fluorite-type TiH2, Sn_Ti, site fraction 1/16 by PBEsol => energy of substitution 4.65 eV
Ge2Sc2Te5 (space group #164), Sn_Sc, site fraction 1/8 by optB88-vdW (remark: doubtful: it includes the strain energy of another functional's geometry) => energy of substitution 2.58 eV
ZrTiCSe (space group #160), P_Se, site fraction 1/7 by PBEsol => energy of substitution 0.41 eV
potassium sodium selenide (KNaSe) (space group #216), P_Se, site fraction 1/8 by revPBE+D3(BJ) (remark: doubtful: it includes the strain energy of another functional's geometry) => energy of substitution 3.42 eV
intermetallic PdAuSn8 (space group #5), Bi_Sn (site 1 of 2), site fraction 1/24 by PBE (remark: doubtful: it includes the strain energy of another functional's geometry) => energy of substitution 0.20 eV
rock-salt NaF (space group Fm-3m), Li substituting for Na, 1 in 16 by PBEsol => energy of substitution -0.18 eV
intermetallic Ta3Al5 (space group #123), Ga_Al (next to 8 Al and 4 Ta), site fraction 1/20 by PET-OMAD-S (machine-learned potential) => energy of substitution 0.03 eV
BeGeAs2 (space group R3m), Ga substituting for Be, 1 in 7 by r²SCAN+D3(BJ) (remark: doubtful: it includes the strain energy of another functional's geometry) => energy of substitution 0.12 eV
ordered PbS0.5Te0.5 (space group #166), P_S, site fraction 1/7 by revPBE (remark: doubtful: it includes the strain energy of another functional's geometry) => energy of substitution 1.57 eV
ordered Ta0.5Nb0.5C (space group #187), Sb_Nb, site fraction 1/8 by PBE => energy of substitution 5.44 eV
zirconium arsenide (ZrAs2) (space group #62), P_As (7-fold site), site fraction 1/16 by PBE => energy of substitution -0.07 eV
ordered CdSe0.5Te0.5 (space group #156), P_Te, site fraction 1/9 by PBE => energy of substitution 1.39 eV